DFT results

Crystal, Space group, Case, Theory, Computed widest gap near the Fermi level [eV], Computed gap between filled and empty levels [eV]
YSc₂InN₄, No. 47, "Ga_{In} defect, 1 of 4 replaced", HSE06 hybrid DFT, 1.726, 1.726